With r2SCAN+rVV10, we obtain for a shorted capacitor of wurtzite Al0.67Sc0.33N (0001) between Mo(110) electrodes (8 cation planes thick, ordered alloy with zigzag chains of the rarer cation, bcc Mo strained to fit the film, abrupt single-domain model, polarized from bottom to top, with one N vacancy in the layer of cation plane 5 from the bottom, one per 83 Å², neutral cell, planes counted from the interface that the polarization points away from) (remark: not checked against measurements) a Fermi-level density of states of cation layer 1 of 0.045 per eV per cation, a Fermi-level density of states of cation layer 2 of 0.0064 per eV per cation, a Fermi-level density of states of cation layer 3 of 0.00097 per eV per cation, a Fermi-level density of states of cation layer 4 of 0.00029 per eV per cation, a Fermi-level density of states of cation layer 5 of 0.00036 per eV per cation and a Fermi-level density of states of cation layer 6 of 0.0014 per eV per cation.
With r2SCAN+rVV10, we obtain for a shorted FeCAP made of (001)-oriented Pca21 Hf₀.₅Zr₀.₅O₂ and Mo(110) electrodes (8 cation planes thick, ordered alloy, bcc Mo strained to fit the film, abrupt single-domain model, polarization counted from cubic fluorite, polarized from bottom to top, with one added H atom between cation planes 1 and 2 from the bottom, one per 79 Å², neutral cell, planes counted from the interface that the polarization points away from) (remark: not checked against measurements) a Fermi-level density of states of cation layer 1 of 0.11 per eV per cation, a Fermi-level density of states of cation layer 2 of 0.0074 per eV per cation, a Fermi-level density of states of cation layer 3 of 0.00041 per eV per cation, a Fermi-level density of states of cation layer 4 of 3.4e-05 per eV per cation, a Fermi-level density of states of cation layer 5 of 5.6e-05 per eV per cation and a Fermi-level density of states of cation layer 6 of 0.00069 per eV per cation.